MACE-MPA-0 (machine-learned potential) predicts that monoclinic ordered HfZr0.75Ti0.25O (Cm) has a G_VRH of 67.20 GPa, a Young's modulus (Voigt–Reuss–Hill average) of 178.4 GPa, a Γ-point frequency of the computational cell's topmost phonon branch of 368.2 1/cm, a HfTiO–HfZrO mixing energy (P2/m endmembers as reference) of 9.670 meV/atom, a Poisson's ratio (Voigt–Reuss–Hill average) of 0.327 and an aggregate compressional wave velocity V_P of 5.143 km s⁻¹.

r2SCAN meta-GGA gives the (110) surface of orthorhombic BaAg2SiSe2Te2 (Fmm2) (14.5 Å thin film) a calculated band gap E_g of 1.2 eV.

SevenNet-0 (machine-learned potential) predicts that germanium on the silicon site (GeSi) in wadsleyite-type zinc silicate (sublattice concentration 1/4) has a ΔE_sub of 3.1 eV.

r2SCAN+SOC gives the (001) surface of rock-salt yttrium monosulfide (Fm-3m) (16.4 Å thin film) a near-Fermi-level density of states (DOS, window half-width ≈ 0.2 eV) of 0.394 states/eV per atom.